Calculated properties

* TcW3As8 in C2/m: r2SCAN (remark: the magnetic order is undecided) net magnetic moment 0.0 μB/atom
* Nb25Rb2Sb6Te4I2 in P-4m2: r2SCAN+rVV10 volume 23 Å³/atom
* SnRu2Tm2 in C2/c: r2SCAN shear modulus 42 GPa, Young's modulus 112 GPa
* InGa2Te3 in C2/m, (20-1) surface: r2SCAN+rVV10 ionization energy 5.2 eV
* Au5Cu3Pt6PdRu6 in Cm: r2SCAN density 16.33 g/cm³, energy above competing phases 61 meV/atom, cohesive energy 5.01 eV/atom, states at Fermi level 0.72 per eV per atom
* RaO in Fm-3m: r2SCAN theoretical band gap 2.2 eV
* Al2Ba2Se5 in Pbca: HSE06 theoretical band gap 3.4 eV
* ZrHf3O8 in P-1: HSE06 theoretical least direct gap 5.58 eV, theoretical band gap with spin-orbit coupling 5.51 eV
* Hf2TiGe2 in P4/mbm: r2SCAN net magnetic moment 0.0 μB/atom
* Cd2Ga6S11 in C2: r2SCAN formation energy -0.8 eV/atom
* Y5Sb4 in Cmce: r2SCAN theoretical band gap 0.0 eV
* GaZn2O2N in Cmc21, (010)-oriented surface: r2SCAN adsorption energy of whole H2O in r2SCAN -1.28 eV